Be₇CdMg₈Te₁₆ in I4̄, No. 82, (100) surface / DFT (r2SCAN) / surface formation energy 0.4 J m-2